At the PET-OMAD-S+D3(BJ) (machine-learned potential) level, MgZn5Al4N8 [C2] (remark: doubtful: the cell and its end members may not have kept one structure) shows a Mg3Al2N4–Zn3Al2N4 mixing energy (C2/c endmembers as reference) of 9.459 meV per atom.